Task: estimate the r2SCAN-D4//PBE0-D3(BJ) result for the gas-phase reaction Nb(iPr)F4 → NbF4 + iPr (remark: not checked against measurements).
Answer: BDE at 298 K 204.0 kJ/mol

Q: What does ωB97M(2)//PBE0-D3(BJ) give for the gas-phase reaction GeMe3(NH2) → GeMe2(NH2) + Me?
A: The BDE at 298 K is 333.2 kJ/mol.